Computed values

Crystal; Space group; measured; Theory; net spin moment [μ_B/atom]
CoNi; P-6m2, hexagonal; CoNi (Fm-3m): saturation moment per atom = 1.2 μB (extrapolated to 0 K and infinite field, magnetic induction); DFT (r2SCAN); 1.3
Co9MgY2; R3m, rhombohedral; -; DFT (r2SCAN); 1.1
Mn3P; Cmcm, orthorhombic; -; DFT (r2SCAN); 0.0
AlB2Fe5Mn2; P4/mbm, tetragonal; -; DFT (r2SCAN); 0.3